Relaxed structures from a DFT study of Rh on Cd's site in Mg3CdTe4 (P-43m)

They can include metastable forms and reference structures, such as a clean host or a free molecule. Learned potentials proposed many of the starting structures, and made any amorphous part.

A periodic cell (Cd11Mg36RhTe48, charge -1, net moment 2 μB), relaxed in r2SCAN+rVV10:
96
Lattice="6.4584 12.9167 6.4584 6.4584 6.4584 -12.9167 -6.4584 12.9167 -6.4584" pbc="T T T"
Te 1.63 17.736 -14.582
Te 4.813 27.465 -14.557
Mg 3.188 9.724 -12.905
Cd 6.458 12.92 -12.914
Mg 3.213 16.16 -12.937
Cd -0.01 19.369 -12.95
Mg 3.213 22.592 -12.949
Te 4.814 11.298 -11.273
Te 1.629 14.566 -11.283
Te -1.637 17.746 -11.283
Te 4.816 17.745 -11.289
Te 1.621 21.006 -11.29
Te 8.09 21.005 -11.282
Te 4.809 24.183 -11.298
Te 8.096 27.448 -11.264
Mg 6.489 9.6 -9.798
Mg 6.416 29.142 -9.79
Mg 3.228 12.931 -9.688
Mg -0.012 16.147 -9.68
Mg 6.464 16.163 -9.688
Mg 3.22 19.378 -9.689
Mg 0.009 22.614 -9.68
Mg 6.453 22.604 -9.688
Mg 9.69 25.814 -9.681
Mg 3.237 25.85 -9.697
Mg 9.721 19.43 -9.628
Te 4.819 8.094 -8.124
Te 8.068 11.248 -8.14
Te 1.64 11.284 -8.095
Te -1.636 14.555 -8.086
Te 4.826 14.565 -8.094
Te 1.628 17.746 -8.084
Te 8.096 17.747 -8.095
Te 4.807 21.016 -8.086
Te 1.641 24.221 -8.082
Te 8.048 24.228 -8.086
Te 4.819 27.517 -8.13
Te 11.24 21.045 -7.993
Mg 3.246 9.676 -6.475
Cd -0.004 12.912 -6.456
Cd 6.486 12.914 -6.483
Mg 3.232 16.15 -6.453
Cd 6.467 19.385 -6.458
Cd 6.417 25.875 -6.471
Mg -3.189 9.642 -6.433
Mg -3.3 16.077 -6.425
Mg 9.756 16.216 -6.435
Cd -0.008 19.377 -6.432
Mg 3.223 22.616 -6.433
Te -4.973 14.4 -5.006
Te 11.43 17.883 -5.006
Te 8.118 14.567 -4.857
Te 1.65 8.091 -4.821
Te -1.616 11.271 -4.804
Te 4.838 11.287 -4.835
Te 1.643 14.548 -4.817
Te -1.661 17.716 -4.839
Te 4.828 17.742 -4.819
Te 1.624 21.014 -4.802
Te 8.08 21.022 -4.803
Te 4.818 24.227 -4.813
Mg -3.319 12.946 -3.338
Mg 9.773 19.335 -3.335
Mg 3.23 6.453 -3.213
Mg 0.022 9.69 -3.219
Mg 3.252 12.919 -3.223
Mg -0.021 16.134 -3.234
Mg 6.49 16.15 -3.235
Mg -3.23 19.364 -3.229
Mg 3.225 19.372 -3.219
Mg 6.441 22.607 -3.219
Mg 0.053 22.649 -3.14
Mg 3.186 25.786 -3.146
Te -1.676 14.526 -1.678
Te 8.147 17.743 -1.668
Te 1.636 4.823 -1.627
Te -1.636 8.1 -1.64
Te 4.826 8.105 -1.625
Te 1.658 11.287 -1.62
Te 4.849 14.559 -1.629
Te 1.627 17.72 -1.633
Te 4.853 20.968 -1.623
Te 1.672 24.169 -1.504
Mg 3.26 9.712 0.036
Cd -0.015 12.937 -0.019
Cd 6.474 12.932 0.046
Mg 3.241 16.145 0.015
Mg 9.676 16.134 0.009
Cd 6.499 19.335 -0.007
Cd -0.002 19.378 -0.002
Te 1.642 8.104 1.639
Te 4.851 17.729 1.645
Te 4.845 11.3 1.688
Te 8.103 14.556 1.685
Mg 6.413 16.1 3.31
Rh 6.449 12.921 6.192

A periodic cell (Cd11Mg36RhTe48, net moment 3 μB), relaxed in r2SCAN+rVV10:
96
Lattice="6.4584 12.9167 6.4584 6.4584 6.4584 -12.9167 -6.4584 12.9167 -6.4584" pbc="T T T"
Te 1.546 20.923 -17.824
Mg -0.001 16.172 -16.17
Mg 3.201 19.372 -16.169
Mg 3.229 12.911 -16.139
Te 4.819 14.556 -14.551
Te 4.807 21.005 -14.565
Te 1.629 17.741 -14.547
Te 4.82 27.467 -14.549
Rh 6.457 6.457 -12.91
Mg 3.254 9.661 -12.909
Cd -0.005 12.919 -12.914
Mg 3.226 16.149 -12.914
Cd -0.004 19.374 -12.911
Cd 6.458 19.38 -12.914
Mg 3.225 22.599 -12.918
Cd 6.458 25.834 -12.914
Te 4.827 11.283 -11.282
Te 1.634 14.553 -11.275
Te 8.097 14.555 -11.274
Te -1.639 17.741 -11.276
Te 4.821 17.743 -11.276
Te 1.633 21.01 -11.277
Te 8.107 21.005 -11.262
Te 4.824 24.192 -11.283
Te 8.095 27.464 -11.274
Mg 3.253 6.46 -9.712
Mg -0.006 9.69 -9.68
Mg 6.457 9.659 -9.713
Mg -3.259 12.918 -9.655
Mg 3.232 12.914 -9.686
Mg -0.005 16.146 -9.68
Mg 6.461 16.149 -9.684
Mg 3.225 19.375 -9.68
Mg 9.714 19.375 -9.655
Mg 6.458 22.6 -9.681
Mg 3.233 25.834 -9.689
Te 4.823 8.09 -8.093
Te 1.637 11.281 -8.09
Te 8.091 11.264 -8.11
Te -1.636 14.548 -8.088
Te 4.823 14.555 -8.093
Te 1.628 17.745 -8.081
Te 8.09 17.744 -8.087
Te 4.816 21.014 -8.084
Te 1.636 24.204 -8.092
Te 8.102 24.181 -8.079
Te 4.825 27.483 -8.106
Te 11.369 20.921 -7.998
Mg 3.228 3.23 -6.454
Cd -0.002 6.458 -6.456
Mg 3.233 9.685 -6.457
Cd 0.004 12.917 -6.457
Cd 6.47 12.918 -6.466
Mg -3.257 16.117 -6.456
Mg 3.229 16.147 -6.454
Mg 9.714 16.174 -6.458
Cd 6.454 19.378 -6.454
Mg -3.257 9.715 -6.449
Cd -0.009 19.379 -6.442
Mg 3.221 22.607 -6.447
Te 11.366 17.827 -4.907
Te 1.637 8.092 -4.819
Te -1.631 11.285 -4.821
Te 4.832 11.285 -4.826
Te 1.638 14.551 -4.82
Te 8.112 14.565 -4.829
Te -1.654 17.722 -4.825
Te 4.819 17.746 -4.817
Te 1.625 21.024 -4.796
Te 8.086 21.013 -4.818
Te 4.804 24.208 -4.805
Mg -0.001 3.199 -3.196
Mg 3.226 6.455 -3.22
Mg 0.001 9.689 -3.227
Mg 6.458 9.688 -3.224
Mg 3.234 12.915 -3.229
Mg -0.005 16.141 -3.23
Mg 6.463 16.148 -3.233
Mg -3.229 19.373 -3.227
Mg 3.222 19.375 -3.218
Mg -0.002 22.634 -3.194
Te 1.631 4.821 -1.628
Te 4.82 8.096 -1.63
Te 1.639 11.283 -1.632
Te 4.827 14.555 -1.638
Te 1.629 17.73 -1.628
Te 8.105 17.747 -1.648
Te 4.803 21.023 -1.623
Te 1.547 24.287 -1.542
Cd 0.001 6.466 0.003
Mg 3.232 9.692 0.01
Cd 6.459 12.921 0.001
Mg 3.232 16.141 0.007
Te 4.829 11.288 1.64
Te 8.092 14.551 1.639
Te 4.832 17.723 1.654

A periodic cell (Cd11Mg36RhTe48, charge +2, net moment 1 μB), relaxed in r2SCAN+rVV10:
96
Lattice="6.4584 12.9167 6.4584 6.4584 6.4584 -12.9167 -6.4584 12.9167 -6.4584" pbc="T T T"
Mg 0.07 16.143 -16.154
Mg 3.246 12.886 -16.107
Te 4.791 20.99 -14.581
Te 1.616 17.745 -14.527
Te 4.834 27.434 -14.539
Cd -0.039 12.96 -12.898
Cd 6.464 12.994 -12.899
Mg 3.235 16.148 -12.901
Mg -3.226 16.154 -12.898
Cd -0.007 19.371 -12.862
Cd 6.455 19.38 -12.914
Mg 3.207 22.575 -12.925
Cd 6.456 25.772 -12.906
Mg 3.145 9.764 -12.827
Te 4.83 11.32 -11.296
Te 1.629 14.559 -11.272
Te 8.112 14.583 -11.258
Te 4.814 17.757 -11.276
Te 1.625 21.009 -11.261
Te 8.104 21.019 -11.256
Te 4.807 24.166 -11.287
Te 8.091 27.408 -11.263
Te -1.645 17.731 -11.248
Mg 3.221 6.535 -9.701
Mg -0.025 9.709 -9.651
Mg 6.378 9.669 -9.721
Mg 3.228 12.938 -9.67
Mg 9.673 12.899 -9.699
Mg 0.016 16.163 -9.666
Mg 6.445 16.163 -9.693
Mg 3.208 19.369 -9.669
Mg 9.66 19.358 -9.674
Mg 0.003 22.611 -9.671
Mg 6.436 22.591 -9.673
Mg 3.234 25.825 -9.704
Mg -3.227 12.97 -9.647
Te 8.079 11.22 -8.152
Te 4.834 8.074 -8.081
Te 1.657 11.271 -8.095
Te -1.599 14.529 -8.064
Te 4.833 14.565 -8.091
Te 8.062 17.778 -8.076
Te 4.78 21.03 -8.077
Te 1.638 24.216 -8.087
Te 8.055 24.204 -8.07
Te 4.814 27.508 -8.129
Te 1.62 17.755 -8.047
Te 11.338 20.94 -7.884
Cd 6.485 12.913 -6.497
Mg -3.226 16.138 -6.528
Mg 9.686 16.156 -6.547
Cd 6.388 19.392 -6.453
Cd 0.04 6.435 -6.443
Mg 3.248 9.699 -6.442
Cd 0.071 12.91 -6.439
Mg 3.233 16.149 -6.447
Cd -0.023 19.386 -6.414
Mg 3.194 22.613 -6.433
Mg -3.144 9.606 -6.326
Te -4.98 14.334 -4.996
Te 11.47 17.914 -4.998
Te 8.142 14.577 -4.86
Te 1.657 8.086 -4.816
Te -1.568 11.274 -4.805
Te 4.861 11.296 -4.834
Te 1.666 14.546 -4.805
Te -1.676 17.688 -4.819
Te 4.81 17.747 -4.805
Te 8.044 21.018 -4.817
Te 4.777 24.218 -4.782
Te 1.61 21.04 -4.75
Mg 6.468 16.142 -3.257
Mg 0.044 3.231 -3.191
Mg 3.245 6.471 -3.201
Mg 0.055 9.68 -3.188
Mg -3.212 12.826 -3.225
Mg 3.262 12.91 -3.221
Mg 0 16.116 -3.232
Mg 3.214 19.362 -3.202
Mg -0.036 22.623 -3.166
Te 8.133 17.737 -1.677
Te 1.617 4.85 -1.6
Te -1.64 8.112 -1.639
Te 4.826 8.111 -1.601
Te 1.664 11.297 -1.605
Te 4.845 14.57 -1.64
Te 1.63 17.71 -1.627
Te 4.824 20.993 -1.609
Te 1.587 24.282 -1.362
Mg 3.258 9.719 0.04
Cd 6.46 12.93 -0.02
Mg 3.242 16.136 0.008
Te 4.861 11.327 1.686
Te 8.084 14.544 1.662
Te 4.849 17.704 1.672
Rh 6.449 12.924 6.378

A periodic cell (Cd5Mg18RhTe24, charge +3), relaxed in HSE06:
48
Lattice="6.4584 -6.4584 6.4584 6.4584 -6.4584 -6.4584 6.4584 12.9167 0" pbc="T T T"
Te 7.901 -5.017 -5.026
Te 11.441 4.991 -5.011
Te 11.252 -1.692 -4.842
Te 8.103 1.669 -4.839
Mg 9.678 -0.012 -3.285
Mg 9.739 -6.575 -3.209
Mg 6.34 -3.188 -3.218
Mg 12.998 3.162 -3.214
Mg 9.616 6.553 -3.205
Te 11.219 -4.821 -1.691
Te 8.105 -1.697 -1.717
Te 11.252 1.661 -1.705
Te 8.137 4.799 -1.684
Te 14.481 -1.61 -1.616
Te 4.882 1.587 -1.613
Te 14.557 4.792 -1.642
Te 11.256 8.099 -1.632
Te 17.897 1.45 -1.455
Te 7.903 11.469 -1.44
Mg 16.073 -3.276 -0.126
Mg 3.288 3.261 -0.138
Cd 12.882 -6.373 -0.016
Mg 9.689 -3.218 -0.012
Cd 6.546 -0.062 -0.014
Cd 12.827 0.033 -0.004
Rh 19.349 -0.004 0.007
Mg 9.671 3.193 -0.01
Cd 6.478 6.357 -0.009
Cd 12.911 6.443 -0.006
Mg 16.098 3.266 0.099
Mg 9.714 9.63 0.097
Te 11.244 -8.041 1.641
Te 8.076 -4.838 1.602
Te 4.862 -1.686 1.644
Te 11.259 -1.631 1.633
Te 8.1 1.607 1.633
Te 11.279 4.819 1.604
Te 8.108 8.032 1.644
Te 14.491 1.673 1.654
Mg 9.704 -6.335 3.215
Mg 6.576 -3.215 3.218
Mg 12.905 -3.218 3.205
Mg 9.684 -0.008 3.233
Mg 6.455 3.198 3.201
Mg 12.779 3.204 3.229
Mg 9.654 6.324 3.213
Te 8.053 -1.604 4.864
Te 11.305 1.587 4.872

A periodic cell (Cd5Mg18RhTe24, charge +2, net moment 1 μB), relaxed in HSE06:
48
Lattice="6.4584 -6.4584 6.4584 6.4584 -6.4584 -6.4584 6.4584 12.9167 0" pbc="T T T"
Te 7.904 -5.049 -5.045
Te 11.464 5.049 -5.043
Te 11.254 -1.68 -4.845
Te 8.116 1.68 -4.844
Mg 9.71 -6.554 -3.266
Mg 6.387 -3.234 -3.28
Mg 9.686 0 -3.267
Mg 12.988 3.229 -3.283
Mg 9.665 6.549 -3.263
Te 4.846 -4.842 -1.653
Te 11.211 -4.834 -1.693
Te 8.103 -1.705 -1.717
Te 11.273 1.7 -1.718
Te 8.162 4.828 -1.692
Te 14.538 4.829 -1.655
Te 14.481 -1.618 -1.615
Te 4.896 1.61 -1.608
Te 1.617 -1.574 -1.387
Te 17.765 1.562 -1.373
Mg 16.116 -3.232 -0.099
Mg 3.259 3.229 -0.101
Cd 12.885 -6.381 -0.013
Mg 9.672 -3.24 0.003
Cd 6.538 -0.066 -0.008
Cd 12.837 0.053 -0.015
Mg 9.701 3.234 0.002
Cd 6.495 6.378 -0.008
Cd 12.922 6.45 0.021
Mg 3.335 -3.337 0.104
Mg 16.046 3.326 0.112
Te 11.263 -1.626 1.62
Te 8.109 1.624 1.621
Te 11.252 -8.032 1.656
Te 8.082 -4.846 1.666
Te 4.898 -1.702 1.671
Te 14.476 1.689 1.667
Te 11.296 4.837 1.665
Te 8.129 8.029 1.657
Mg 12.921 -3.203 3.208
Mg 9.687 0 3.229
Mg 6.448 3.201 3.205
Mg 9.704 -6.389 3.284
Mg 6.529 -3.26 3.308
Mg 12.848 3.247 3.304
Mg 9.68 6.382 3.285
Te 8.072 -1.601 4.866
Te 11.304 1.597 4.87
Rh 12.921 6.45 6.321

A periodic cell (Cd5Mg18RhTe24, net moment 3 μB), relaxed in HSE06:
48
Lattice="6.4584 -6.4584 6.4584 6.4584 -6.4584 -6.4584 6.4584 12.9167 0" pbc="T T T"
Rh 6.453 -6.455 -6.455
Te 8.01 -4.91 -4.907
Te 11.36 4.912 -4.907
Te 11.274 -1.649 -4.836
Te 8.096 1.65 -4.835
Mg 9.659 -6.474 -3.259
Mg 6.45 -3.256 -3.261
Mg 12.92 3.256 -3.261
Mg 9.712 6.477 -3.26
Mg 9.686 0.001 -3.246
Te 11.256 -4.833 -1.658
Te 8.095 -1.656 -1.664
Te 11.278 1.655 -1.662
Te 8.118 4.833 -1.66
Te 4.813 -4.81 -1.627
Te 14.536 -1.63 -1.629
Te 4.837 1.63 -1.627
Te 14.557 4.81 -1.63
Te 1.551 -1.55 -1.538
Te 17.814 1.557 -1.54
Mg 9.703 -9.704 0.009
Cd 12.894 -6.449 0
Mg 3.208 -3.21 0.008
Mg 9.684 -3.233 -0.003
Mg 16.163 -3.203 -0.002
Cd 6.467 -0.032 -0.004
Cd 12.906 0.029 -0.004
Mg 3.209 3.203 -0.002
Mg 9.687 3.232 -0.003
Cd 6.479 6.445 -0.001
Cd 12.915 6.457 -0.003
Te 8.091 -4.827 1.636
Te 11.279 -1.626 1.627
Te 8.091 1.627 1.628
Te 11.279 4.828 1.636
Te 11.262 -8.079 1.652
Te 4.837 -1.659 1.655
Te 14.533 1.661 1.655
Te 8.108 8.081 1.65
Mg 12.918 -3.221 3.225
Mg 9.686 0.002 3.235
Mg 6.453 3.223 3.226
Mg 9.661 -6.454 3.266
Mg 6.463 -3.26 3.265
Mg 12.908 3.262 3.266
Mg 9.71 6.456 3.264
Te 8.086 -1.629 4.836
Te 11.287 1.629 4.838

A periodic cell (Cd5Mg18RhTe24, charge -1, net moment 2 μB), relaxed in HSE06:
48
Lattice="6.4584 -6.4584 6.4584 6.4584 -6.4584 -6.4584 6.4584 12.9167 0" pbc="T T T"
Te 7.951 -4.958 -4.976
Te 11.416 4.963 -4.975
Te 11.275 -1.645 -4.832
Te 8.094 1.647 -4.832
Mg 9.605 -6.432 -3.319
Mg 6.482 -3.301 -3.317
Mg 12.886 3.305 -3.318
Mg 9.763 6.437 -3.317
Mg 12.904 -3.238 -3.223
Mg 9.685 0.002 -3.23
Mg 6.464 3.238 -3.223
Te 11.237 -4.839 -1.658
Te 8.085 -1.668 -1.663
Te 11.288 1.669 -1.662
Te 8.133 4.839 -1.659
Te 4.848 -4.845 -1.646
Te 14.542 -1.653 -1.618
Te 4.83 1.653 -1.615
Te 14.524 4.846 -1.647
Te 1.686 -1.681 -1.524
Te 17.691 1.677 -1.515
Mg 9.637 -9.635 0.029
Cd 6.458 -6.459 0.019
Cd 12.892 -6.452 -0.007
Mg 9.661 -3.252 0.017
Cd 6.455 -0.031 -0.015
Cd 12.919 0.028 -0.016
Mg 9.711 3.253 0.017
Cd 6.481 6.45 -0.006
Mg 9.734 9.635 0.03
Mg 16.204 -3.169 0.057
Mg 3.166 3.171 0.056
Te 11.277 -1.629 1.623
Te 8.094 1.631 1.623
Te 11.273 -8.062 1.661
Te 8.08 -4.831 1.693
Te 4.846 -1.643 1.661
Te 14.523 1.645 1.659
Te 11.29 4.834 1.693
Te 8.097 8.064 1.663
Mg 9.686 0.002 3.24
Mg 9.658 -6.493 3.316
Mg 6.411 -3.261 3.319
Mg 12.956 3.261 3.317
Mg 9.714 6.498 3.318
Te 8.099 -1.63 4.845
Te 11.273 1.63 4.848
Rh 12.919 6.454 6.204

A periodic cell (Cd5Mg18RhTe24, charge -2, net moment 1 μB), relaxed in HSE06:
48
Lattice="6.4584 -6.4584 6.4584 6.4584 -6.4584 -6.4584 6.4584 12.9167 0" pbc="T T T"
Te 11.448 5.168 -4.905
Te 8.301 -4.979 -4.764
Te 11.3 -1.6 -4.84
Te 8.198 1.737 -4.844
Mg 6.127 -3.703 -3.735
Mg 12.942 3.452 -3.274
Mg 9.645 -0.028 -3.204
Mg 9.717 6.465 -3.225
Mg 9.731 -6.612 -3.09
Te 7.978 -1.762 -1.825
Te 4.849 1.654 -1.661
Te 11.299 1.694 -1.725
Te 11.334 -4.82 -1.626
Te 14.538 -1.616 -1.645
Te 8.062 4.832 -1.639
Te 11.256 8.075 -1.557
Te 14.701 4.631 -1.453
Cd 6.546 -6.517 -0.062
Mg 9.632 -3.18 -0.106
Mg 3.169 -3.109 -0.087
Cd 6.504 -0.089 -0.121
Cd 13.004 -6.398 0.024
Cd 12.918 0.087 -0.038
Mg 9.694 3.224 -0.035
Cd 6.444 6.528 -0.034
Mg 16.299 -3.002 0.067
Mg 3.238 3.168 0.051
Mg 10.145 -10.072 0.283
Rh 12.428 -11.856 0.534
Te 8.133 -4.81 1.592
Te 4.875 -1.643 1.614
Te 11.259 -1.598 1.574
Te 8.089 1.604 1.584
Te 11.272 4.822 1.597
Te 8.05 8.178 1.595
Te 11.294 -7.934 1.663
Te 14.503 1.639 1.706
Mg 9.617 6.47 3.14
Mg 6.473 -3.267 3.214
Mg 12.906 -3.207 3.179
Mg 9.688 0.016 3.24
Mg 6.469 3.223 3.193
Mg 9.593 -6.483 3.317
Mg 12.985 3.364 3.299
Te 11.3 7.987 4.662
Te 8.119 -1.656 4.848
Te 11.252 1.715 4.813
Te 7.957 -7.921 4.957

A periodic cell (Cd5Mg18RhTe24, charge -3), relaxed in HSE06:
48
Lattice="6.4584 -6.4584 6.4584 6.4584 -6.4584 -6.4584 6.4584 12.9167 0" pbc="T T T"
Te 8.142 -5.005 -4.955
Te 11.485 4.811 -4.91
Te 8.105 1.67 -4.828
Mg 6.066 -3.721 -3.723
Mg 10.183 6.881 -3.701
Mg 9.611 -6.49 -3.187
Mg 9.647 -0.04 -3.227
Mg 6.52 3.32 -3.207
Mg 12.972 3.316 -3.164
Te 7.982 -1.773 -1.834
Te 8.255 4.995 -1.828
Te 11.295 -4.795 -1.669
Te 11.256 1.633 -1.663
Te 14.568 -1.62 -1.643
Te 4.864 1.716 -1.639
Te 8.301 -8.272 -1.475
Te 1.542 -1.508 -1.518
Te 4.845 -4.805 -1.444
Mg 9.617 -3.195 -0.092
Cd 6.502 -0.076 -0.134
Mg 9.662 3.326 -0.098
Cd 6.567 6.48 -0.121
Cd 6.584 -6.558 -0.037
Cd 12.912 -6.43 0.001
Mg 3.169 -3.118 -0.018
Cd 12.897 0.013 -0.015
Mg 16.21 -3.145 0.073
Mg 3.204 3.209 0.074
Mg 10.164 -10.151 0.362
Rh 12.06 -12.047 0.855
Te 8.091 1.654 1.544
Te 8.113 -4.787 1.625
Te 4.854 -1.574 1.633
Te 11.242 -1.646 1.604
Te 11.26 4.833 1.615
Te 4.875 4.893 1.581
Te 8.084 8.12 1.64
Te 11.24 -7.917 1.69
Te 14.382 1.686 1.676
Mg 6.419 -3.228 3.233
Mg 9.679 0.04 3.198
Mg 6.468 3.253 3.182
Mg 9.727 6.541 3.234
Mg 9.6 -6.432 3.348
Mg 12.935 3.366 3.326
Te 5.021 -4.978 4.785
Te 8.106 -1.612 4.825
Te 11.246 1.663 4.815

A periodic cell (Cd5Mg18RhTe24, charge +1, net moment 4 μB), relaxed in HSE06:
48
Lattice="6.4584 -6.4584 6.4584 6.4584 -6.4584 -6.4584 6.4584 12.9167 0" pbc="T T T"
Te 7.982 -4.927 -4.906
Te 11.389 4.931 -4.905
Te 11.278 -1.654 -4.824
Te 8.092 1.654 -4.824
Mg 9.703 -6.488 -3.259
Mg 9.668 6.491 -3.257
Mg 6.435 -3.223 -3.249
Mg 9.686 0.001 -3.246
Mg 12.935 3.223 -3.25
Te 8.099 -8.096 -1.655
Te 11.252 -4.826 -1.658
Te 8.102 -1.662 -1.663
Te 11.272 1.66 -1.661
Te 8.12 4.824 -1.66
Te 14.529 -1.614 -1.615
Te 4.845 1.614 -1.613
Te 11.276 8.096 -1.649
Rh 12.91 -12.912 0.001
Cd 6.46 -6.462 -0.004
Cd 12.896 -6.428 -0.001
Mg 3.238 -3.226 0.007
Mg 9.687 -3.23 0.005
Mg 16.132 -3.216 -0.012
Cd 6.502 -0.024 -0.001
Cd 12.874 0.021 0.001
Mg 3.24 3.216 -0.013
Mg 9.684 3.229 0.005
Mg 16.133 3.228 0.011
Cd 6.478 6.425 -0.001
Te 11.259 -8.081 1.635
Te 8.09 -4.842 1.644
Te 4.851 -1.663 1.634
Te 11.269 -1.629 1.643
Te 8.1 1.631 1.642
Te 14.519 1.666 1.638
Te 11.281 4.842 1.643
Te 8.111 8.086 1.631
Mg 6.498 -3.229 3.247
Mg 12.907 -3.224 3.233
Mg 9.684 0.001 3.249
Mg 6.461 3.225 3.234
Mg 9.692 -6.44 3.256
Mg 12.871 3.231 3.25
Mg 9.678 6.442 3.251
Te 4.935 -4.915 4.905
Te 8.086 -1.63 4.861
Te 11.284 1.628 4.862
Te 14.427 4.923 4.91

A periodic cell (Cd5Mg18RhTe24, charge +1, net moment 2 μB), relaxed in HSE06:
48
Lattice="6.4584 -6.4584 6.4584 6.4584 -6.4584 -6.4584 6.4584 12.9167 0" pbc="T T T"
Rh 6.463 -6.458 -6.453
Te 11.338 4.928 -5.064
Te 8.008 -4.885 -5.042
Te 11.288 -1.638 -4.827
Te 8.085 1.645 -4.829
Mg 9.674 -6.489 -3.3
Mg 6.428 -3.238 -3.289
Mg 12.941 3.256 -3.307
Mg 9.691 6.504 -3.292
Mg 9.686 0.003 -3.245
Te 8.086 -8.087 -1.674
Te 4.835 -4.833 -1.665
Te 11.229 -4.836 -1.678
Te 8.094 -1.679 -1.683
Te 11.282 1.691 -1.695
Te 8.142 4.836 -1.68
Te 14.499 -1.624 -1.624
Te 4.867 1.617 -1.613
Te 17.808 1.547 -1.368
Te 8.023 11.341 -1.411
Mg 16.094 -3.262 -0.065
Mg 3.278 3.263 -0.055
Cd 6.46 -6.462 -0.004
Cd 12.88 -6.426 -0.004
Mg 9.68 -3.237 0.001
Cd 6.498 -0.046 0.006
Cd 12.872 0.042 -0.007
Mg 9.692 3.236 -0.001
Cd 6.497 6.425 0.002
Mg 9.63 -9.631 0.068
Mg 3.28 -3.28 0.053
Te 11.272 -1.626 1.622
Te 8.1 1.629 1.625
Te 11.236 -8.044 1.67
Te 8.082 -4.842 1.655
Te 4.87 -1.697 1.68
Te 14.492 1.689 1.668
Te 11.289 4.839 1.652
Te 8.143 8.053 1.674
Mg 12.914 -3.215 3.224
Mg 9.685 0 3.228
Mg 6.451 3.212 3.22
Mg 9.657 -6.426 3.305
Mg 6.507 -3.272 3.311
Mg 12.868 3.26 3.302
Mg 9.715 6.415 3.304
Te 8.084 -1.605 4.85
Te 11.29 1.6 4.852

A periodic cell (Cd5Mg18RhTe24, charge +3), relaxed in DD-RSH-CAM:
48
Lattice="6.4584 -6.4584 6.4584 6.4584 -6.4584 -6.4584 6.4584 12.9167 0" pbc="T T T"
Te 7.893 -5.021 -5.018
Te 11.454 4.999 -5.012
Te 11.246 -1.697 -4.839
Te 8.111 1.676 -4.837
Mg 9.678 -0.012 -3.288
Mg 9.747 -6.584 -3.201
Mg 6.331 -3.177 -3.209
Mg 13.012 3.154 -3.205
Mg 9.61 6.565 -3.2
Te 11.217 -4.82 -1.696
Te 8.11 -1.698 -1.724
Te 11.248 1.666 -1.716
Te 8.142 4.797 -1.695
Te 14.478 -1.618 -1.62
Te 4.883 1.594 -1.616
Te 14.567 4.784 -1.639
Te 11.247 8.11 -1.63
Te 17.903 1.443 -1.45
Te 7.891 11.472 -1.433
Mg 16.068 -3.282 -0.136
Mg 3.293 3.266 -0.144
Cd 12.883 -6.368 -0.012
Mg 9.691 -3.217 -0.021
Cd 6.55 -0.061 -0.013
Cd 12.82 0.033 -0.007
Rh 19.35 -0.001 0.01
Mg 9.668 3.193 -0.02
Cd 6.479 6.348 -0.009
Cd 12.91 6.445 -0.012
Mg 16.097 3.27 0.116
Mg 9.716 9.627 0.115
Te 8.083 -4.832 1.598
Te 11.253 -1.638 1.634
Te 8.106 1.615 1.634
Te 11.273 4.813 1.599
Te 11.238 -8.038 1.65
Te 4.864 -1.692 1.652
Te 14.489 1.677 1.659
Te 8.113 8.026 1.652
Mg 9.708 -6.323 3.213
Mg 6.589 -3.21 3.214
Mg 12.907 -3.217 3.199
Mg 9.682 -0.009 3.229
Mg 6.45 3.195 3.197
Mg 12.765 3.196 3.222
Mg 9.648 6.308 3.21
Te 8.058 -1.604 4.863
Te 11.3 1.584 4.869

A periodic cell (Cd5Mg18RhTe24, charge +2, net moment 1 μB), relaxed in DD-RSH-CAM:
48
Lattice="6.4584 -6.4584 6.4584 6.4584 -6.4584 -6.4584 6.4584 12.9167 0" pbc="T T T"
Te 7.914 -5.042 -5.039
Te 11.453 5.043 -5.037
Te 11.249 -1.686 -4.842
Te 8.121 1.686 -4.841
Mg 9.712 -6.558 -3.265
Mg 6.382 -3.234 -3.28
Mg 9.686 0 -3.268
Mg 12.993 3.229 -3.282
Mg 9.662 6.553 -3.263
Te 4.84 -4.837 -1.654
Te 11.206 -4.83 -1.699
Te 8.106 -1.711 -1.724
Te 11.27 1.707 -1.725
Te 8.167 4.825 -1.698
Te 14.544 4.823 -1.657
Te 14.483 -1.623 -1.62
Te 4.894 1.614 -1.613
Te 1.619 -1.57 -1.389
Te 17.763 1.558 -1.375
Mg 16.113 -3.234 -0.103
Mg 3.262 3.231 -0.105
Cd 12.885 -6.381 -0.013
Mg 9.672 -3.241 0.003
Cd 6.537 -0.067 -0.008
Cd 12.838 0.054 -0.015
Mg 9.701 3.235 0.002
Cd 6.495 6.378 -0.008
Cd 12.922 6.45 0.021
Mg 3.33 -3.332 0.1
Mg 16.05 3.321 0.109
Te 11.259 -1.631 1.623
Te 8.113 1.628 1.624
Te 11.246 -8.036 1.659
Te 8.086 -4.843 1.672
Te 4.894 -1.71 1.675
Te 14.479 1.697 1.672
Te 11.292 4.834 1.671
Te 8.136 8.033 1.661
Mg 12.922 -3.203 3.208
Mg 9.687 0 3.229
Mg 6.447 3.2 3.204
Mg 9.705 -6.39 3.285
Mg 6.529 -3.261 3.31
Mg 12.849 3.248 3.306
Mg 9.679 6.382 3.286
Te 8.076 -1.605 4.861
Te 11.3 1.601 4.866
Rh 12.921 6.449 6.329
